At the DFT-r2SCAN level, Ta₂Co₂Zn [P4/mbm, tetragonal] shows a ΔE (lowest non-altermagnetic order minus lowest altermagnetic order) of 5.2 meV per magnetic atom.

At the DFT-r2SCAN level, Nb₂Co₂Pt [P4/mbm, tetragonal] shows a ΔE (lowest non-altermagnetic order minus lowest altermagnetic order) of 3.1 meV per magnetic atom.

At the DFT-r2SCAN level, TiV₄Si₃ [I4/mcm, tetragonal] shows a ΔE (lowest non-altermagnetic order minus lowest altermagnetic order) of 6.3 meV per magnetic atom.

At the DFT-r2SCAN level, NbCoB₂ [Pnma, orthorhombic] shows a ΔE (lowest non-altermagnetic order minus lowest altermagnetic order) of 1.0 meV per magnetic atom.